Simulation summary

Ir26Rb13Sb26O (I4/m) (without spin polarization) was studied in r²SCAN+rVV10, where its density equals 9.15 g/cm³, its cohesive energy equals 4.66 eV/atom and its states at Fermi level equals 0.261 per eV per atom.
Sb at the Te position in Hg2SiTe4 (I-4) was studied in the study of a defect (r²SCAN+rVV10, against HSE06's band edges), where its defect's formation energy in mid-gap, under the growth that favours it equals 0.69 eV.
Ba6Ge2O (P2_1/c) was studied in HSE06 with spin-orbit coupling, where its excess of the least direct gap over the band gap by HSE06 with spin-orbit coupling equals 0.00 eV and its narrowing of HSE06's band gap by spin-orbit coupling equals 0.00 eV.
Within r²SCAN+U, NiTiWO6 (P42nm) is found to have a formation energy of -2.36 eV/atom.